Formula	Symmetry	System	Method	Remark	Result
wurtzite GaN	P63mc	Co on Ga's site, net spin 4 μB at charge 0 and 3 μB at charge -1	HISS	such barriers missed their lab check, and real ones can be far lower	classical electron trapping barrier from configuration-coordinate potential energy curves, defect charge 0 before capture 1.91 eV; Marcus barrier height for electron trapping at the defect with charge 0 1.68 eV; nonradiative hole capture barrier in the Marcus approximation, charge state -1 before capture 0.37 eV
isolated system of one neutral magnesium atom and one neutral cobalt atom	-	different orbitals for different spins, lowest state found	scalar-relativistic ωB97M-V	unlike r2SCAN's	net unpaired electron count at an internuclear distance of 1.6 Å 3
bare Rh(111)	-	C atom (bonded to 3 H and Si; C-Si 1.89 Å) of intact adsorbed SiMe3(NHSiMe3), coverage 1.01 per nm²	r2SCAN on r2SCAN+rVV10 geometries	at best metastable, as a reacted form is lower	Bader charge on C in the ground state -0.74 e; Bader atomic charge q(C) in the core-hole final state, hole charge counted -1.43 e; gain in QTAIM electron population of the adsorbate due to the core hole (exaggerates the charge transfer) 0.41
isolated system of one neutral beryllium atom and one neutral lead atom	-	lowest state found, referenced to the free atoms	scalar-relativistic r2SCAN	not checked against measurements; lacks spin-orbit coupling, which matters here	V(r = 1.4 Å) 10.59 eV; V(r = 1.5 Å) 6.811 eV; V(r = 1.6 Å) 4.125 eV; V(r = 1.8 Å) 0.890 eV; V(r = 2 Å) -0.633 eV; V(r = 2.2 Å) -1.236 eV
Al atom at the [1-210]-axis symmetric tilt grain boundary on the (10-12) plane of hcp Ru	-	0.69 nm² per solute atom	r²SCAN	not checked against measurements	solute segregation energy at the fracture surface, lowest-energy site of both surfaces, relative to a substitutional site in bulk Ru (negative means attraction to the surface) -1.17 eV
the reaction SiH3SiH2SiH2* → SiH3SiH2* + SiH2* on Si-terminated TaSi2(10-12)	-	-	harmonic transition-state theory on optB88-vdW//rev-vdW-DF2	the same calculation in rev-vdW-DF2 missed its lab check on barriers	decadic logarithm of the forward rate coefficient in s⁻¹ at 200 °C 6.2; decadic logarithm of the forward rate coefficient in s⁻¹ at 300 °C 7.4; decadic logarithm of the forward rate coefficient in s⁻¹ at 400 °C 8.3; log10(k_rev/s⁻¹) at 300 °C, per site at unit coverages 4.2
aqueous cleavage of the Si-O bond of Si(OH)3-OAl(OH)3⁻ (a cluster model of a silicate of Al) by acid hydrolysis with H3O⁺	-	explicit solvation by 3 further H2O, 1 mol dm⁻³ etchant, by an associative mechanism	LC-ωPBE-D3(BJ)/SMD//B3LYP-D4	this method missed its lab check; the metal has fewer neighbors than in many solids, so may react far more easily than its film; the metal may hold too few waters; forms with a further bridge, which can be much lower, were left out	Gibbs free energy of activation ΔG‡ at 25 °C for the greatest climb from the reactants or any previously reached minimum 81.9 kJ/mol; common logarithm of the transition-state theory (TST) rate per bond per second in 1 molar etchant at 25 °C -1.5
IGZO	P2/m	Hf replacing In adjacent to the Ga vacancy (Hf(In)–V(Ga)), Ga and Zn ordered in rows, charge -1, spin 1/2, on the In site with 6 O at a mean 2.19 Å, about C1 symmetry, nucleus: Zn with 4 O at 1.95 to 2.00 Å, 1.96 Å from the atom with the most spin, the lower in isotropic coupling's size of 2 such	HSE	the isotropic part lacks core polarization	isotropic part of the zinc-67 hyperfine coupling -17.8 MHz; ⁶⁷Zn dipolar hyperfine coupling T (A∥ = a_iso + 2T) -1.86 MHz
osmium	P63/mmc	vacancy-mediated migration of Co, Os-site substitutional–vacancy pair, vacancy also on the Os site	PBEsol on r2SCAN geometries	-	m_Co at the TS 0.0 μ_B
β-Si3N4(0001) (NH2: 6.0 nm⁻², NH: 6.0 nm⁻²)	-	band of the bend of NH bonded to two Si (2 modes per cell) at the reacting site before the step N-H* + SiH2I2 → N-SiH2I* + HI, 1.5 nm² per periodic cell	rev-vdW-DF2	such values missed their lab check in r2SCAN+rVV10	harmonic freq. (intensity-weighted avg.) 1185 cm-1
decomposition of surface-bound CH3CH2C(O)CHCHCHCH to surface-bound CH3CHC(O)CHCHCHCH and hydrogen adatom on Ni(111)	-	-	harmonic transition-state theory on r2SCAN+rVV10//rev-vdW-DF2	the same calculation in rev-vdW-DF2 missed its lab check on barriers; close to its periodic image, so may depend on the cell's size	log10(k_rev/s⁻¹) at 300 °C, per site at unit coverages 7.6
gaseous ZrClBr	-	name: bromochlorozirconium	r2SCAN-D4//ωB97X-D3(BJ)	not checked against measurements	adiabatic IE 7.15 eV; vertical electron affinity (VEA) 1.26 eV
barium-doped tetragonal Hf0.5Zr0.5O2 (space group P42/nmc) with Ba on 6.25% of its cation sites and compensating vacancies on 3.12% of its O sites	-	+2% biaxial strain relative to the polar phase's (111) plane, lowest-energy orientation for this phase, one Hf15Zr15Ba2O62 SQS cell	r²SCAN	the same calculation in r2SCAN+rVV10 missed its lab check; the tetragonal cell is distorted, and is tetragonal only on average	orientationally averaged static dielectric constant, clamped cell 44.6; strain-clamped static relative permittivity normal to the film, c axis at about 55° to the normal 30.7; smallest principal component of the clamped static dielectric tensor 25.3; middle eigenvalue of the static dielectric tensor at fixed strain 29.1; maximum principal value of the clamped static dielectric tensor (constant strain) 79.3
P-4m2 Si3Ge doped with 1.5×10²¹ cm⁻³ Te (4.17% of the Si sites)	-	ordered alloy, periodic array of neutral dopants, site beside 2 Si and 2 Ge, at the undoped r2SCAN lattice, site symmetry mm2, no spin-orbit coupling	r²SCAN	the same calculation in HSE06 missed its lab check; another form is close in energy, and other methods may prefer it	Drude effective mass of the dopant-free host with as many conduction electrons, modelled with rigid bands 0.453 m0; unscreened plasma energy of the undoped host in the rigid-band approximation at the same electron concentration 3.03 eV
bare Co(0001)	-	reaction Ta(NMe2)5 → C10H29N5Ta* + H* (by C-H scission; Ta(NMe2)5 = pentakis(dimethylamido)tantalum), 0.84 nm² cell, gas at 10 Pa	transition-state theory on rev-vdW-DF2//r2SCAN+rVV10	this method missed its lab check on sticking probabilities; crowded by its periodic images	Ea(from adsorbed state, 250 °C) in the Arrhenius rate law 0.34 eV; log10 of the first-order rate constant for reaction of the adsorbed species, in s⁻¹, at 250 °C 9.2; lg(k_rev/s⁻¹), T = 250 °C 7.5; log10 of the reactive sticking probability at 250 °C 0.0
uncovered (111) face of platinum	-	surface Pt atom (bonded to 9 Pt, and to C of the adsorbate; 0.1 Å above the adsorbate-free surface's top heavy atom; one of 3 alike) beside the adsorbed product of the step Ru(dmbd)(CO)3 → Ru(dmbd)(CO)2* + CO* (dmbd = 2,3-dimethylbutadiene), at a coverage of 0.94/nm²	r2SCAN on r2SCAN+rVV10 geometries	the program warned about the relaxation's electronic state; the product may have lower forms	Bader charge on Pt in the ground state 0.03 e; Bader atomic charge q(Pt) in the core-hole final state, hole charge counted 0.09 e; full span of initial-state Pt 4f7/2 XPS shifts within the set of like atoms (highest − lowest) 0.07 eV
free-standing (101) slab of tetragonal (P42/nmc) HfO2 with 6 cation layers	-	Sc one cation layer below the outermost, 2 Sc-for-Hf substitution and 1 missing O per 45 Å² cell, nothing adsorbed, axes of the 3.6 × 3.6 × 5.2 Å cell	r2SCAN on r2SCAN+rVV10 geometries	not checked against measurements; the doped film is only metastable	solution energy (taking up bixbyite Sc2O3 and giving off monoclinic HfO2) -0.186 eV per Sc; dopant-induced shift in the vacuum-level step ΔE_vac (dopant side minus far side) -0.92 eV
SiO2 on biaxially strained Si0.75Ge0.25(001) (in-plane lattice constant of Si)	-	Si dangling bond (backed by two Si and one Ge, a model of the Pb1 centre) with added OH near the interface, d_int = 1.0 Å (in Si0.75Ge0.25, from interface #1)	HISS	one site in one model; shallow levels aren't counted; a lower structure may be missing	stable charge state q for EF anywhere in the Si0.75Ge0.25 band gap 0.00 e
isolated system of one neutral rhenium atom and one neutral bismuth atom	-	putative electronic ground state	scalar-relativistic r2SCAN	-	E(HOMO) at a distance of 0.45 Å -3.53 eV; E(HOMO) at a distance of 0.5 Å -2.45 eV; E(HOMO) at a distance of 0.6 Å -4.72 eV; E(HOMO) at a distance of 0.7 Å -4.86 eV; E(HOMO) at a distance of 0.8 Å -4.90 eV; E(HOMO) at a distance of 0.9 Å -5.04 eV
AlN(0001), with NH2 on three in four of the top Al atoms and NH3 on the rest	-	full inhibitor layer of butylphosphonic acid (bound by BuPO3H2 → PC4H10O3* + H*), 1.00 nm² cell, 4.0 molecules per nm²	HSE06-D3(BJ)//r2SCAN+rVV10	r2SCAN+rVV10 missed its lab check on layers' densities and losses; the polar slab has an unscreened field; this layer may not form	mean reaction energy per molecule -1.67 eV; reaction energy for refilling the vacancy left by the most weakly bound molecule -2.02 eV
(111) surface of iridium with 25% of its fcc hollows occupied by oxygen in a 2×2 superstructure	-	C atom (bonded to 2 H, C and Al; one of 3 alike) of intact adsorbed AlEt3, at a coverage of 0.98/nm²	r2SCAN ΔSCF on r2SCAN+rVV10 geometries	its lab check passed, but had no case like this; at best metastable, as a reacted form is lower	carbon 1s electron binding energy below the Fermi level after calibration against a single experimental peak 282.54 eV
m-HfO2(-111)-supported Fe_6 cluster (bare support)	-	no reaction with the surface	rev-vdW-DF2	the same calculation in r2SCAN+rVV10 missed its lab check; the flat form isn't level	energy of the heaped or upright form less the flat-lying form -0.63 eV
amorphous InGaZnO_x (In/Ga/Zn molar ratio 3/1/2)	-	O atom (bonded to 2 In and 1 Ga; 3.49 Å from the defect) at interstitial H (charge -1; as H on metal; nearest metals Ga at 1.7 Å, In at 1.9 Å, Zn at 2.2 Å, Ga at 3.0 Å and In at 3.4 Å)	LAK on r2SCAN geometries	such values missed their lab check; a learned potential made the glass; the structure isn't a minimum in HSE06; usually not the lowest form at this charge	nuclear quadrupole coupling constant C_Q of ¹⁷O 4.51 MHz
amorphous InGaZnO_x (In/Ga/Zn molar ratio 1/4/1)	-	O atom (bonded to 1 In, 1 Ga and 1 Zn; to 1 In, 1 Ga and 2 Zn without the defect; 2.93 Å from the defect) at an O vacancy holding one H (charge +1; as H on metal; the missing O was bonded to 3 Ga; nearest metals Ga at 1.8 Å, Ga at 2.0 Å, Ga at 2.1 Å, Ga at 2.8 Å and Ga at 3.4 Å)	LAK on r2SCAN geometries	such values missed their lab check; a learned potential made the glass	nuclear quadrupole coupling constant C_Q of ¹⁷O 5.09 MHz
bare amorphous Al2O3	-	methoxo(methyl)bis(methylcyclopentadienyl)hafnium adsorbed, 1.11 nm² cell	transition-state theory on ωB97M-V//r2SCAN+rVV10	not checked against measurements; one patch of a glass that a learned potential made; the adsorbed molecule has a nearly broken bond	molecular desorption activation energy from the local Arrhenius slope at 250 °C 2.86 eV; lg(k_des/s⁻¹), molecular desorption, T = 150 °C -13.3; lg(k_des/s⁻¹), molecular desorption, T = 250 °C -6.8; lg(k_des/s⁻¹), molecular desorption, T = 350 °C -2.3; lg(k_des/s⁻¹), molecular desorption, T = 450 °C 0.8
gas-phase dissociative ionization e⁻ + MoCl4(OtBu) → MoCl4 + OtBu⁺ (rearranged) + 2 e⁻	-	-	ωB97M-V//ωB97X-D3(BJ)	not checked against measurements	thermodynamic energy threshold E_thr at 0 K 8.24 eV
amorphous InGaZnO_x (In/Ga/Zn molar ratio 3/1/1)	-	In atom (bonded to 6 O at 2.15 to 2.28 Å), pristine structure from quench run 2	r2SCAN with semicore states	such values missed their lab check, which had only other elements; a learned potential made the glass	QCC C_Q for In-115 -106 MHz
2H-molybdenum diselenide	-	Br replacing Se (Br(Se))	DD-RSH-CAM	-	minimum Br–Mo interatomic distance in charge state 0 2.57 Å; bromine displacement from the lattice site in the 0 charge state 0.08 Å; minimum Br–Mo interatomic distance in charge state -1 2.66 Å; bromine displacement from the lattice site in the -1 charge state 0.14 Å
Ru5Si3	Pbam	-	rev-vdW-DF2	-	nearest-neighbour Ru-Ru distance 2.675 Å; d_min(Ru-Si) 2.378 Å; nearest-neighbour Si-Si distance 3.041 Å
surface reaction CH3CCHC(CH2)O* + O* ⟶ CH2CCHC(CH2)O* + OH* on the Mo(110) slab	-	-	harmonic transition-state theory on r2SCAN+rVV10//rev-vdW-DF2	the same calculation in rev-vdW-DF2 missed its lab check on barriers	lg(kf/s⁻¹) at 200 °C, site-normalised, unit coverages -2.7; lg(kf/s⁻¹) at 300 °C, site-normalised, unit coverages 0.0; lg(kf/s⁻¹) at 400 °C, site-normalised, unit coverages 1.9; log10(k_rev/s⁻¹) at 300 °C, per site at unit coverages 8.2
slab model of the orthorhombic Pbcn ZrO2 (111) surface (free-standing, 8 cation layers)	-	indexed with a = 5.0 Å, b = 5.6 Å, c = 5.2 Å, no adsorbates	r2SCAN+rVV10	not checked against measurements	ΔE_bulk of the parent phase relative to the m-phase (P21/c) 142.5 meV per cation
dissociation of adsorbed Al(CH3)2Cl into adsorbed Al(CH3)2 and Cl on the Al/Ir-terminated IrAl(110) surface	-	-	harmonic transition-state theory on optB88-vdW//rev-vdW-DF2	the same calculation in rev-vdW-DF2 missed its lab check on barriers	decadic logarithm of the forward rate coefficient in s⁻¹ at 200 °C 7.5; decadic logarithm of the forward rate coefficient in s⁻¹ at 300 °C 8.5; decadic logarithm of the forward rate coefficient in s⁻¹ at 400 °C 9.3; log10(k_rev/s⁻¹) at 300 °C, per site at unit coverages 10.8; log₁₀ of the surface reaction probability per collision from the gas phase at 300 °C 0.0